DFT results

With r2SCAN, we obtain for monoclinic BiLaO4 (space group C2/c, monoclinic) a K_0 of 122 GPa.
With r2SCAN, we obtain for tetragonal HgCuAgSiSe4 (space group I-4, tetragonal) a volumetric mass density of 6.17 g/cm³, a ΔE vs. competing phases of 8 meV per atom and a cohesive energy E_c of 3.08 eV per atom.
Calculations on monoclinic Ta8LuLa7O8N16 (1 2 0) (space group Cm, monoclinic) with r2SCAN (remark: may be polar) yield a surface energy σ of 1.55 J m-2.
With PBEsol, we obtain for Zr2CoP (space group P21/m) a modulus of rigidity (G) of 84 GPa and an E of 215 GPa.
Calculations on the (100) surface of MgHg4Te5 (space group I-4m2) (against: water) with band alignment (HSE06, as a correction to r2SCAN+rVV10) yield a CBM energy above the H⁺/H₂ level at pH 7 (HSE06) of -0.70 eV, a HSE06 driving force for water oxidation at pH 7 of 0.07 eV and a limiting margin by which the HSE06 band edges straddle the water redox potentials at pH 7 of -0.70 eV.
Calculations on hexagonal Sc4SbTe3 (space group P6_3/mmc, hexagonal) with r2SCAN yield a cell volume per atom of 25.8 Å3/atom.
With r2SCAN, we obtain for interstitial Pd in CuGa5O8 (space group F-43m) an effective volume of one added palladium atom of 22.3 Å3 and a ΔM_tot of the cell on adding one Pd atom of 0.22 μB.
With r2SCAN, we obtain for rhombohedral MoW7 (space group R-3m, rhombohedral) a modulus of rigidity (G) of 155 GPa and an E of 400 GPa.
Calculations on orthorhombic PbAlO4B (space group Pnma, orthorhombic) with a search for surface states (r2SCAN) (remark: may differ on a face or cut of like energy) yield a calculated energy depth to which empty surface states extend into the bandgap of 0.00 eV, a calculated extent of occupied surface states into the band gap of 1.48 eV and a calculated total in-gap energy width of surface states of 1.48 eV.
With the study of adsorption in HSE06 (starting from r2SCAN's structures), we obtain for monoclinic Li2FeS2O8 (0 1 1) a CO adsorption energy (HSE06) of -0.03 eV.
With r2SCAN+U+V, we obtain for cubic Ni2Hg2OF6 (space group Fd-3m, cubic) (element: Ni) a mean r2SCAN linear-response U of 7.18 eV and an average intersite interaction V with the ligands from r2SCAN linear-response theory of 1.39 eV.
With r2SCAN, we obtain for cubic NbSc3O (space group Pm-3m, cubic) a volumetric mass density of 4.66 g/cm³, a ΔE vs. competing phases of 127 meV per atom, a cohesive energy E_c of 5.43 eV per atom and a density of states at the Fermi level of 0.88 per eV per atom.
Calculations on triclinic Ru2Sr3O9 (space group P-1, triclinic) with r2SCAN yield a calculated E_gap of 0.45 eV.
Calculations on orthorhombic GeSi2Se6 (1 1 0) (space group Ibam, orthorhombic) (slab: large) with the study of adsorption in HSE06 (starting from r2SCAN+rVV10's structures) yield a CO adsorption energy (HSE06) of 0.02 eV.
Calculations on KBaPO4 (space group Pnma) with r2SCAN yield a volumetric mass density of 4.13 g/cm³, a ΔE vs. competing phases of -33 meV per atom and a cohesive energy E_c of 5.41 eV per atom. As measured, KBaPO4 (Pnma) has a density of 4.14 g/cm³ (Eu-doped).
With an optimally tuned hybrid (PBE-based), we obtain for tetragonal TlInSe2 (space group I4/mcm) a tuned short-range Fock exchange fraction α of 26.4 % and a spread of the Wannier function used for tuning of 3.31 Å².